Calculated properties

With G0W0@ωB97X-D3(BJ)//ωB97X-D3(BJ), we obtain for gaseous NiCl2(SMe2) (name: dichloro(dimethyl sulfide)nickel) (remark: not checked against measurements) a negative of the energy of occupied level 13 relative to vacuum, counted from the highest, degenerate levels grouped of 11.9 eV, a negative of the energy of occupied level 14 relative to vacuum, counted from the highest, degenerate levels grouped of 12.8 eV, a negative of the energy of occupied level 15 relative to vacuum, counted from the highest, degenerate levels grouped of 12.9 eV, a negative of the energy of occupied level 16 relative to vacuum, counted from the highest, degenerate levels grouped of 13.2 eV, a negative of the energy of occupied level 17 relative to vacuum, counted from the highest, degenerate levels grouped of 13.5 eV and a negative of the energy of occupied level 18 relative to vacuum, counted from the highest, degenerate levels grouped of 13.9 eV.